Al substituting for Hf paired with an O vacancy at the 180° domain wall on (010) in polar orthorhombic (Pca2₁) HfO$_2$, with the tetragonal pattern reversed and the polar layers in register, which is locally Pbca, charge +1, defect at (0, 0, 0) and (0.25, -0.25, -0.25) of the non-polar parent's cell, 3-fold O site, one defect per 53 Å² of wall, wall moving with oxygen crossing the cation plane / r²SCAN+rVV10 (remark: not checked against measurements; a well on the path isn't counted; uncorrected for its images' field, which can attract the wall) / overall energy barrier for the domain wall to pass the defect, easier direction 1.046 eV / overall energy barrier for the domain wall to pass the defect, harder direction 1.781 eV